At the LDA level, a 2D sheet of S$_{4}$SeTe$_{3}$Zr$_{4}$ shows an average nearest-neighbor distance of 2.611 angstrom, a thickness between the outermost atoms of 3.245 angstrom, a cell parameter a of 7.398 angstrom and a mean radius of the first coordination shell around the zirconium site of 2.636 angstrom.